DFT results

Within HSEsol, SnCl3 (C2/m) (at 4 GPa) (remark: doubtful: the cells may differ in a second way, such as a distortion that only some of them made, so their differences needn't come from the stated change) is found to have a theoretical minimum direct band gap of 2.887 eV.